Calculated properties

## hydroxylated monoclinic ZrO2(-111) with 4.5 bridging OH nm⁻², reaction [C2H5O]* + MoCl5 → Cl* + [C2H5O]MoCl4 at a full inhibitor layer of ethanol (bound by EtOH + OH* → C2H5O* + H2O; 4.5 per nm²), slab cell with a surface area of 1.33 nm²
optB88-vdW//r2SCAN+rVV10 results
remark: not checked against measurements; from a constrained structure, not a true saddle; the top may be a constrained point on the way into the layer
transition-state energy (relative to the separated reactants): -0.60 eV